Compound & Symmetry & Theory & Remark & Result \\
\hline
cubic Na$_{2}$ZrBr$_{6}$ & No. 225 & DFT (PBEsol) & doubtful & effective mass of electrons 1.14 m_e \\
monoclinic La$_{2}$In$_{2}$TeSe$_{3}$ & No. 6 & vdW-DF2 & - & V/N 31.8 A^3/atom \\
trigonal Ga$_{2}$Al$_{4}$N$_{3}$As$_{3}$ & No. 156 & optB88-vdW & - & mean density of states in a window of roughly ±0.4 eV centred on E$_{F}$ 0.089 states/eV per atom \\
HfPtGa & P63/mmc & r2SCAN meta-GGA & - & V/N 16.8 A^3/atom \\